First-principles data

crystal  symmetry  method  remark  result
tetragonal TaNb2B2  P4/mbm  r2SCAN  metallic, and in good metals electrons carry most of the heat  bulk-to-shear modulus ratio 1.37; vl 7.03 km/s; shear wave velocity 4.28 km/s; mean sound speed 4.73 km/s; Debye characteristic temperature 604 K; lower limit of lattice thermal conductivity 1.6 W/(m·K)
orthorhombic AgRhO3  Pmma  r2SCAN  -  average Bader charge of Ag 0.93 e; average Bader charge of Rh 1.67 e; average Bader charge of O -0.87 e